Computed values

We ran RPBE on rescaled PBEsol geometries on cleavage fracture on a (0001) plane decorated with S_Co substitutional defects in hexagonal cobalt metal [P63/mmc] (Γ_S = 4.78 nm⁻² (1 per 4 primitive 2D cells), cell charge q = 0, cleaved between atomic planes spaced by 1.98 Å) (remark: not checked against measurements) and found that its relaxed work of separation (both faces together) is 2.34 J/m².
When single Sb atom on freestanding pristine hexagonal bilayer SiO2 is calculated with r2SCAN+rVV10 (remark: this method missed its lab check; the top is a crossing of two electronic states), the energy relative to the free atom (at the transition state for passing through) is 2.55 eV and the energy relative to bulk Sb (at the transition state for passing through) is 5.34 eV.
When the ligand transfer F* + SiCl2(CH3)2 → Cl* + SiFCl(CH3)2, which hands Cl to a top Sn atom (originally bonded to 6 F) on (001) SnF4 (lateral cell area of 1.65 nm²) is calculated with RPBE//r2SCAN+rVV10 (remark: r2SCAN+rVV10 missed its lab check on barriers; a higher saddle may lie on the way), the activation barrier (from the adsorbed state) is 1.11 eV, the transition-state energy (relative to the separated reactants) is 1.38 eV, the reverse barrier (from the adsorbed products) is 1.75 eV and the overall barrier (largest rise from any state to a later one, desorption included) is 1.38 eV.
We ran scalar-relativistic r2SCAN on an isolated He⁰–Rb⁰ atom pair (unrestricted formalism, lowest electronic state obtained) and found that its expectation value of S² (0.7 Å apart) is 0.76, its expectation value of S² (0.8 Å apart) is 0.75, its expectation value of S² (0.9 Å apart) is 0.75, its expectation value of S² (1 Å apart) is 0.75, its expectation value of S² (1.1 Å apart) is 0.75 and its expectation value of S² (1.2 Å apart) is 0.75.